First-principles data

Calculations on Ru₃Co₂Al₅ (P4/mmm) with r2SCAN yield a resistivity from phonons at 300 K (in the basal plane) of 8.739 μΩ cm, a resistivity from phonons at 300 K (along c) of 17.27 μΩ cm, an electron-phonon coupling constant λ of 0.293 and an electrons' mean free path at 300 K of 10.33 nm.